Compound; Symmetry; Theory; Result
MnCo4; I4/m; r2SCAN; "unscreened plasma energy of the conduction electrons 6.06 eV; minimum unscreened ħω_p over polarizations 5.71 eV; energy of the lowest plasmon mode 11.91 eV; −ε_1/ε_2 at 633 nm 0.20; total solar absorptance of an opaque surface 35 %; visible transmittance T_vis at a film thickness of 10 nm 20 %"
Sc2MgC; P63/mmc; r2SCAN; "unscreened plasma energy of the conduction electrons 1.91 eV; minimum unscreened ħω_p over polarizations 1.23 eV; energy of the lowest plasmon mode 7.24 eV; −ε_1/ε_2 at 633 nm 0.00; total solar absorptance of an opaque surface 46 %; visible transmittance T_vis at a film thickness of 10 nm 39 %"
LaMgAg4Al2; R-3m; r2SCAN; "unscreened plasma energy of the conduction electrons 5.21 eV; minimum unscreened ħω_p over polarizations 4.26 eV; energy of the lowest plasmon mode 11.24 eV; −ε_1/ε_2 at 633 nm 0.56; total solar absorptance of an opaque surface 33 %; visible transmittance T_vis at a film thickness of 10 nm 35 %"
CuPd5Te8; F-43m; r²SCAN+rVV10; "unscreened plasma energy of the conduction electrons 3.25 eV; energy of the lowest plasmon mode 16.80 eV; −ε_1/ε_2 at 633 nm 0.18; total solar absorptance of an opaque surface 38 %; visible transmittance T_vis at a film thickness of 10 nm 24 %; mean imaginary part of the interband dielectric function from 800 to 2500 nm 40"
Ca2Pd2Pt4P; I4/mmm; r2SCAN; "unscreened plasma energy of the conduction electrons 3.11 eV; minimum unscreened ħω_p over polarizations 2.99 eV; energy of the lowest plasmon mode 11.29 eV; total solar absorptance of an opaque surface 43 %; visible transmittance T_vis at a film thickness of 10 nm 27 %; spectral extent of optical hyperbolicity 0.00 eV"
W3B; Cmcm; r2SCAN; "unscreened plasma energy of the conduction electrons 4.28 eV; minimum unscreened ħω_p over polarizations 3.81 eV; total solar absorptance of an opaque surface 40 %; visible transmittance T_vis at a film thickness of 10 nm 17 %; spectral extent of optical hyperbolicity 0.00 eV; mean imaginary part of the interband dielectric function from 800 to 2500 nm 47"
NbCo3B2; P6/mmm; r2SCAN; "unscreened plasma energy of the conduction electrons 4.87 eV; minimum unscreened ħω_p over polarizations 3.05 eV; energy of the lowest plasmon mode 16.93 eV; −ε_1/ε_2 at 633 nm 0.14; total solar absorptance of an opaque surface 37 %; visible transmittance T_vis at a film thickness of 10 nm 21 %"
Hf6ZnGa2; P-62m; r2SCAN; "unscreened plasma energy of the conduction electrons 4.11 eV; minimum unscreened ħω_p over polarizations 1.73 eV; energy of the lowest plasmon mode 16.60 eV; total solar absorptance of an opaque surface 43 %; visible transmittance T_vis at a film thickness of 10 nm 21 %; spectral extent of optical hyperbolicity 0.00 eV"
Sr3Mg3Sn8; Immm; r2SCAN; "unscreened plasma energy of the conduction electrons 4.37 eV; minimum unscreened ħω_p over polarizations 3.53 eV; energy of the lowest plasmon mode 12.30 eV; −ε_1/ε_2 at 633 nm 0.09; total solar absorptance of an opaque surface 35 %; visible transmittance T_vis at a film thickness of 10 nm 24 %"
NiAuSn2; P-3m1; r2SCAN; "unscreened plasma energy of the conduction electrons 6.45 eV; minimum unscreened ħω_p over polarizations 4.97 eV; energy of the lowest plasmon mode 14.48 eV; −ε_1/ε_2 at 633 nm 0.32; total solar absorptance of an opaque surface 33 %; visible transmittance T_vis at a film thickness of 10 nm 22 %"
Pd12PtBi3; P4/mmm; r2SCAN; "unscreened plasma energy of the conduction electrons 2.29 eV; minimum unscreened ħω_p over polarizations 1.91 eV; −ε_1/ε_2 at 633 nm 0.21; total solar absorptance of an opaque surface 33 %; visible transmittance T_vis at a film thickness of 10 nm 15 %; spectral extent of optical hyperbolicity 0.00 eV"
V5P3; P63/mcm; r2SCAN; "unscreened plasma energy of the conduction electrons 2.63 eV; minimum unscreened ħω_p over polarizations 2.33 eV; total solar absorptance of an opaque surface 39 %; visible transmittance T_vis at a film thickness of 10 nm 17 %; mean imaginary part of the interband dielectric function from 800 to 2500 nm 51"
LaCo2Zn5; Immm; r2SCAN; "unscreened plasma energy of the conduction electrons 3.71 eV; minimum unscreened ħω_p over polarizations 2.93 eV; energy of the lowest plasmon mode 12.97 eV; −ε_1/ε_2 at 633 nm 0.44; total solar absorptance of an opaque surface 34 %; visible transmittance T_vis at a film thickness of 10 nm 22 %"
YCu2Ge2; P4/nmm; r2SCAN; "unscreened plasma energy of the conduction electrons 4.97 eV; minimum unscreened ħω_p over polarizations 4.49 eV; energy of the lowest plasmon mode 15.60 eV; total solar absorptance of an opaque surface 40 %; visible transmittance T_vis at a film thickness of 10 nm 24 %; spectral extent of optical hyperbolicity 0.00 eV"
Au7GeBi2; P-4m2; r2SCAN; "unscreened plasma energy of the conduction electrons 4.17 eV; minimum unscreened ħω_p over polarizations 2.77 eV; energy of the lowest plasmon mode 10.45 eV; −ε_1/ε_2 at 633 nm 0.78; total solar absorptance of an opaque surface 28 %; visible transmittance T_vis at a film thickness of 10 nm 22 %"
full-Heusler Co2ZrGa; -; r2SCAN; "unscreened plasma energy of the conduction electrons 3.85 eV; energy of the lowest plasmon mode 15.83 eV; total solar absorptance of an opaque surface 50 %; visible transmittance T_vis at a film thickness of 10 nm 24 %; mean imaginary part of the interband dielectric function from 800 to 2500 nm 15"
MoMn4Ga; F-43m; r2SCAN; "unscreened plasma energy of the conduction electrons 2.69 eV; energy of the lowest plasmon mode 17.06 eV; −ε_1/ε_2 at 633 nm 0.08; total solar absorptance of an opaque surface 36 %; visible transmittance T_vis at a film thickness of 10 nm 14 %; mean imaginary part of the interband dielectric function from 800 to 2500 nm 55"
Ba3SbO; Pm-3m; r²SCAN+rVV10; "unscreened plasma energy of the conduction electrons 3.49 eV; energy of the lowest plasmon mode 1.58 eV; width of the transparency window above the plasmon 0.00 eV; total solar absorptance of an opaque surface 61 %; visible transmittance T_vis at a film thickness of 10 nm 74 %; mean imaginary part of the interband dielectric function from 800 to 2500 nm 7.2"
Sr2BiAs2; P4/mbm; r²SCAN+rVV10; "unscreened plasma energy of the conduction electrons 2.95 eV; minimum unscreened ħω_p over polarizations 2.24 eV; energy of the lowest plasmon mode 1.57 eV; width of the transparency window above the plasmon 0.00 eV; −ε_1/ε_2 at 633 nm 0.46; total solar absorptance of an opaque surface 46 %"
Mg3Ag3AuZn2; P-62m; r2SCAN; "unscreened plasma energy of the conduction electrons 6.28 eV; minimum unscreened ħω_p over polarizations 5.66 eV; energy of the lowest plasmon mode 9.17 eV; −ε_1/ε_2 at 633 nm 1.3; total solar absorptance of an opaque surface 21 %; visible transmittance T_vis at a film thickness of 10 nm 25 %"
HoGa3; Pm-3m; r2SCAN; "unscreened plasma energy of the conduction electrons 7.25 eV; energy of the lowest plasmon mode 14.41 eV; −ε_1/ε_2 at 633 nm 0.36; total solar absorptance of an opaque surface 28 %; visible transmittance T_vis at a film thickness of 10 nm 12 %; mean imaginary part of the interband dielectric function from 800 to 2500 nm 31"
CaPd5In2; I4/mmm; r2SCAN; "unscreened plasma energy of the conduction electrons 4.95 eV; minimum unscreened ħω_p over polarizations 4.84 eV; energy of the lowest plasmon mode 11.02 eV; −ε_1/ε_2 at 633 nm 0.47; total solar absorptance of an opaque surface 39 %; visible transmittance T_vis at a film thickness of 10 nm 33 %"
La2Pd3ZnSi4; P-4m2; r2SCAN; "unscreened plasma energy of the conduction electrons 4.64 eV; minimum unscreened ħω_p over polarizations 2.90 eV; energy of the lowest plasmon mode 14.92 eV; total solar absorptance of an opaque surface 44 %; visible transmittance T_vis at a film thickness of 10 nm 30 %; spectral extent of optical hyperbolicity 0.00 eV"
Sc3NiPd2Al3; P-62m; r2SCAN; "unscreened plasma energy of the conduction electrons 4.49 eV; minimum unscreened ħω_p over polarizations 3.73 eV; energy of the lowest plasmon mode 13.52 eV; −ε_1/ε_2 at 633 nm 0.06; total solar absorptance of an opaque surface 41 %; visible transmittance T_vis at a film thickness of 10 nm 24 %"